First-principles data

crystal	symmetry	case	method	result
NbMo₂CrN₄	P2/m	biaxial ε∥ = -1.5%, (100) plane	GGA-PBE	cell parameter a 4.984 Å; b-axis lattice constant 2.822 Å; length of lattice vector c 5.503 Å; calculated density 8.429 g/cm³; mean NN distance 2.114 Å; minimum first-shell distance around Cr 2.081 Å
TiCoNi₃Si₁₀	R3m	-	PET-OMat-S (machine-learned potential)	compression modulus 138 GPa